DFT results

transition-state theory on rev-vdW-DF2//r²SCAN+rVV10 predicts that the reaction C4H12NOSi* + H* → C4H13NOSi at a full inhibitor layer of bis(dimethylamino)dimethylsilane (bound by SiMe2(NMe2)2 + H* → SiC4H12N* + C2H7N; 2.1 per nm²) on a-SiO2 (4.1 OH/nm²) (1.45 nm² cell) (remark: r2SCAN+rVV10 missed its lab check on layers' densities and losses; a lower path may exist; one patch of a glass that a learned potential made; the adsorbed product is no minimum; the loss may only thin the layer; the products lie above the transition state; the slab has a lower form) has a log10 of the net rate per site in s⁻¹, ignoring competing reactions (150 °C) of -6.0, a log10 of the net rate per site in s⁻¹, ignoring competing reactions (250 °C) of -2.0, a log10 of the net rate per site in s⁻¹, ignoring competing reactions (350 °C) of 0.6 and a log10 of the net rate per site in s⁻¹, ignoring competing reactions (450 °C) of 2.5.

transition-state theory on r²SCAN+rVV10 gives the reaction HfCpCl3 → C5H4Cl3Hf* + H* (by C-H scission; HfCpCl3 = trichloro(cyclopentadienyl)hafnium) at a full inhibitor layer of acetic acid (bound by AcOH → C2H3O2* + ½ H2; 7.4 per nm²) on clean (110) facet of W (1.48 nm² cell, gas at 10 Pa) (remark: not checked against measurements; from a constrained structure, not a true saddle; the final products' energy is unknown; the inhibitors move aside, over an unknown barrier; with estimated vibrations) a log10 of the net rate per site in s⁻¹, ignoring competing reactions (150 °C) of -58.5, a log10 of the net rate per site in s⁻¹, ignoring competing reactions (250 °C) of -47.7 and a log10 of the net rate per site in s⁻¹, ignoring competing reactions (350 °C) of -40.3.

transition-state theory on rev-vdW-DF2//r²SCAN+rVV10 predicts that the reaction Ru(tmm)(CO)3 → Ru(tmm)(CO)2* + CO (Ru(tmm)(CO)3 = tricarbonyl(trimethylenemethane)ruthenium) at a full inhibitor layer of butylphosphonic acid (bound by BuPO3H2 + OH* → PC4H10O3* + H2O; 5.4 per nm²) on amorphous Al2O3 with 7.2 OH per nm² (1.11 nm² cell, gas at 10 Pa) (remark: not checked against measurements; a structure isn't fully relaxed; a surface atom is drawn up, over an unknown barrier; from a constrained structure, not a true saddle; one patch of a glass that a learned potential made; the final products' energy is unknown; the reference layer relaxed to a lower form; the slab has a lower form; with estimated vibrations) has a log10 of the net rate per site in s⁻¹, ignoring competing reactions (150 °C) of -183.3, a log10 of the net rate per site in s⁻¹, ignoring competing reactions (250 °C) of -148.4 and a log10 of the net rate per site in s⁻¹, ignoring competing reactions (350 °C) of -124.6.

transition-state theory on HSE06-D3(BJ)//r²SCAN+rVV10 predicts that the reaction BuPO3H2 → O2P(OH)Bu* + H* (by O-H scission; BuPO3H2 = butylphosphonic acid) on amorphous HfO2 with 6.7 OH per nm² (1.19 nm² cell, gas at 10 Pa) (remark: r2SCAN+rVV10 missed its lab check on sticking probabilities; a lower path may exist; one patch of a glass that a learned potential made; the product can fall back, so it assumes a further step that takes 1 s; with estimated vibrations) has a log10 of the net rate per site in s⁻¹, ignoring competing reactions (150 °C) of -0.8, a log10 of the net rate per site in s⁻¹, ignoring competing reactions (250 °C) of -0.9, a log10 of the net rate per site in s⁻¹, ignoring competing reactions (350 °C) of -1.0 and a log10 of the net rate per site in s⁻¹, ignoring competing reactions (450 °C) of -1.6.

transition-state theory on optB88-vdW//r²SCAN+rVV10 predicts that the reaction N-H* + Ru(cymene)(chd) → N-Ru(cymene)(chd·H)* (Ru(cymene)(chd) = (1,3-cyclohexadiene)(p-cymene)ruthenium) at a full inhibitor layer of acetylacetone (enol) (bound by Hacac + NH2* → C5H7O2* + NH3; 3.4 per nm²), less one molecule per cell, on amorphous Si3N4 with 4.3 NH2 and 4.3 NH per 100 Å² of surface (1.16 nm² cell, gas at 10 Pa) (remark: not checked against measurements; a by-product's leaving isn't counted; a higher saddle may lie on the way; a spectator ligand has slipped on or left its metal; crowded by its periodic images; from a constrained structure, not a true saddle; its edge-sharing tetrahedra may be unusually reactive; one patch of a glass that a learned potential made; other bonds change too; the slab has a lower form; with estimated vibrations) has a log10 of the net rate per site in s⁻¹, ignoring competing reactions (150 °C) of -43.6, a log10 of the net rate per site in s⁻¹, ignoring competing reactions (250 °C) of -35.5 and a log10 of the net rate per site in s⁻¹, ignoring competing reactions (350 °C) of -29.9.

transition-state theory on optB88-vdW//r²SCAN+rVV10 predicts that the reaction [C6H17N2Si]* + RuCp2 → C5H5* + [C6H17N2Si]Ru(C5H5)* (RuCp2 = bis(cyclopentadienyl)ruthenium) at a full inhibitor layer of bis(dimethylamino)dimethylsilane (bound by SiMe2(NMe2)2 → SiC6H17N2* + ½ H2; 1.9 per nm²), less one molecule per cell, on clean (0001) facet of Ru (1.57 nm² cell, gas at 10 Pa) (remark: not checked against measurements; from a constrained structure, not a true saddle; the product can fall back, so it assumes a further step that takes 1 s; with estimated vibrations) has a log10 of the net rate per site in s⁻¹, ignoring competing reactions (150 °C) of -16.2, a log10 of the net rate per site in s⁻¹, ignoring competing reactions (250 °C) of -15.2 and a log10 of the net rate per site in s⁻¹, ignoring competing reactions (350 °C) of -14.9.